Calculated properties

When WHfO5 (Pm, #6) is calculated with DFT (r2SCAN), the crystal density is 8.130 g/cc, the mean NN distance is 1.898 Å, the a-axis lattice constant is 6.380 Å, the lattice parameter b is 3.781 Å, the lattice parameter c is 7.496 Å and the β (conventional cell) is 92.02 degrees. When AlGa3In2Sb5As (Cm, #8) is calculated with DFT-PBEsol, the crystal density is 5.389 g/cc, the mean NN distance is 2.624 Å, the a-axis lattice constant is 16.26 Å, the lattice parameter b is 4.355 Å, the lattice parameter c is 10.40 Å and the β (conventional cell) is 105.9 degrees.